Calculated properties

| crystal | space group | functional | result |
|---|---|---|---|
| Ag3BiO3 | I41 | r2SCAN | Ag 4d PDOS per atom integrated over occupied states 9.8; normalized first moment of the occupied Ag 4d projected density of states about the VBM -3.20 eV; Bi 6s PDOS per atom integrated over occupied states 1.7; normalized first moment of the occupied Bi 6s projected density of states about the VBM -8.84 eV; Bi 6p PDOS per atom integrated over occupied states 1.5; normalized first moment of the occupied Bi 6p projected density of states about the VBM -3.99 eV |
| Cu1 S7 Si1 Y3 | P6₃, no. 173 | r2SCAN | electron effective mass m* 0.88 mₑ |